{"compound": "BaLaPd₁₀", "space_group": "Pmmm", "method": "DFT (r2SCAN)", "spectral reflectance R(λ) at 450 nm [%]": 55, "spectral reflectance R(λ) at 550 nm [%]": 57, "spectral reflectance R(λ) at 633 nm [%]": 58, "spectral reflectance R(λ) at 650 nm [%]": 58}
{"compound": "C6H6N2O8U", "space_group": "Pc", "method": "r2SCAN+rVV10 shifted to the HSE06 gap", "refractive index in the long-wavelength limit": 1.77, "optical permittivity ε_opt": 3.13, "n at 589 nm": 1.81, "Δn(λ → ∞)": 0.101, "birefringence at 589 nm": 0.113, "Abbe value": 29}